Calculated properties

PBEsol predicts that a substitutional C impurity at the O site (CO) (3-fold site) in monoclinic BaBiO₃ in C2/m (x_C = 16.7%) has a density of electronic states g(E) within roughly 0.4 eV on either side of the Fermi level of 0.380 states/eV per atom. r2SCAN+D3(BJ) gives a substitutional Cl impurity at the S site (ClS) (site 1 of 4) in Hf₄S₄Se₃Te in P3m1 (substituted fraction x = 1/12) a density of electronic states g(E) within roughly 0.4 eV on either side of the Fermi level of 0.256 states/eV per atom. PBEsol gives Co substituting for Ir in ScIrO4 in P21/c (1 in 8) a density of electronic states g(E) within roughly 0.4 eV on either side of the Fermi level of 0.559 states/eV per atom, a DOS spin polarization near E_F of -1.60 %, a cell spin magnetic moment of 1.953 μ_B and a largest single-site spin moment (m_max) of 0.593 μ_B. r2SCAN+SOC gives La₂ScPt₃Si₄ in P-4m2 a density of electronic states g(E) within roughly 0.4 eV on either side of the Fermi level of 0.395 states/eV per atom.